First-principles data

1. C5H8F4N2O [C2/c, no. 15], at 1.5 GPa: rVV10 (remark: without LO-TO splitting) top optical phonon 3060 cm⁻¹
2. Al2TaNbO8 [P2, no. 3]: hybrid DFT (HSE06) onset of strong absorption (10 per μm) 5.308 eV, reflectance at 589 nm 12.77 %, refractive index at 589 nm 2.112, extinction coefficient at 589 nm 0.000, refractive index at 193 nm 2.771, extinction coefficient at 193 nm 0.894
3. C5H10N2Te2 [C2/c, no. 15], at 6 GPa: r2SCAN+D3(BJ) lattice constant a 9.770 Å, lattice constant b 8.977 Å, lattice constant c 7.388 Å, density 3.623 g/cm³, mean distance to the nearest neighbour 1.237 Å, shortest distance from Te to its first shell of neighbours 2.198 Å
4. 1T-PdSe2 [P-3m1, no. 164]: HSE06+D3(BJ) elastic Debye temperature 279.0 K